First-principles data

crystal, case, functional, remark, result
O2 interstitial in melt-quenched amorphous InGaZnO4 (quench rate: 3 K/ps), mean over sites beside voids, DD-PBE0, "a learned potential made the glass; not checked against measurements, and a related check on crystals missed", effective correlation energy U 0.22 eV
near-interface V_O at the 4H-SiC(0001)/Al2O3 interface, "Al2O3/4H-SiC interface #2 (C-face, (000-1)), 4.3 Å on the amorphous Al2O3 side, bonded to 3 Al", HISS, one site in one model; not converged with the cell's size; a lower structure may be missing; the same calculation in HSE06 missed its lab check, effective correlation energy U (charge +1) -0.07 eV
"molecular O2 trapped interstitially in an amorphous In/Ga/Zn oxide, In:Ga:Zn = 2:1:1", "at the edge of a void, where it stays an S = 1 O2 molecule at net charge 0, one O with no metal neighbor and the other attached to Zn at 2.49 Å", HSE06, "a learned potential made the glass; not checked against measurements, and a related check on crystals missed; one site in one model", effective correlation energy U 0.39 eV
interstitial-type H defect near the boundary of non-crystalline HfO2 on non-crystalline InGa3Zn2O8, "0.9 Å inside a-InGa3Zn2O8 from interface 1, O coordination number 1 (q = +1) and 1 (q = -1)", HISS, "one site in one model; includes a wider rearrangement of the stack; the H stays a proton, with its electrons on the stack's own atoms; the same calculation in HSE06 missed its lab check", effective correlation energy U (charge 0) -2.47 eV
N on O's site in amorphous In-Ga-Zn oxide (In:Ga:Zn = 5:1:6), "at an O site originally bonded to In at 1.99 Å, In at 2.19 Å, In at 2.20 Å, In at 2.24 Å", HISS, "a learned potential made the glass; not checked against measurements, and a related check on crystals missed; a single hole may be bound too weakly; one site in one model", effective correlation energy U -0.89 eV
interstitial H near the interface of SiO2 on the polar faces of 4H-SiC, "4.1 Å into the amorphous SiO2 from interface 2, the C face, (000-1), of 4H-SiC against SiO2, bonded to 1 O at charge +1, bonded to 1 Si at charge -1", HSE06, one site in one model; this method missed its lab check, effective correlation energy U (charge 0) -1.65 eV
"N vacancy near the SiO2/GaN interface, polar faces of GaN", "1.3 Å into GaN from interface 1, Ga-face GaN (0001) / SiO2, 4-fold Ga coordination", TASK, one site in one model; the defect moves or rebonds away from this site; includes a wider rearrangement of the stack; not converged with the cell's size; the same calculation in HSE06 missed its lab check, effective correlation energy U (charge +2) -0.22 eV; effective correlation energy U (charge +1) 0.88 eV
substitutional N on the O site in amorphous In-Zn-O (In:Zn = 1:2), "at an O site with original Zn–O bond lengths of 1.86, 1.90 and 1.90 Å", HSE06 (relaxed in HSE06), "a learned potential made the glass; not checked against measurements, and a related check on crystals missed; one site in one model", effective correlation energy U 0.14 eV
O at an interstitial site in amorphous In-Ga oxide (In:Ga = 2:1 at. ratio), "site whose relaxed q = 0 state is a peroxy group, bonds in Å: first O to Ga 1.90 and In 2.28, second O to Ga 1.89 and In 2.48", HSE06, "a learned potential made the glass; not checked against measurements, and a related check on crystals missed; a single hole may be bound too weakly; one site in one model; a lower form of another sort isn't counted", effective correlation energy U -0.82 eV
H_i close to the Si(001)–Si3N4 boundary, "0.3 Å into the Si from interface 2, bonded to 1 N at charge +1, bonded to 1 N at charge -1", TASK, "one site in one model; the H stays a proton, with its electrons on the stack's own atoms; the same calculation in HSE06 missed its lab check", effective correlation energy U (charge 0) 0.38 eV
Si-centred dangling bond with mixed Si₂O back-bonding near SiO2 on Si-strained Si0.75Ge0.25(001), 0.8 Å from interface 2 on the Si0.75Ge0.25 side, HSE06, one site in one model; this method failed its lab check on Si and SiC, effective correlation energy U (charge 0) 0.74 eV
N_O defect in a-In-Ga-Zn-O with a cation ratio of In:Ga:Zn = 1:1:2, "parent site O, CN = 4: Ga (1.88 Å), Zn (2.02, 2.07, 2.08 Å)", HSE06, "a learned potential made the glass; not checked against measurements, and a related check on crystals missed; a single hole may be bound too weakly; one site in one model; may include the glass's own relaxation; includes a lasting rearrangement of the glass", effective correlation energy U -0.03 eV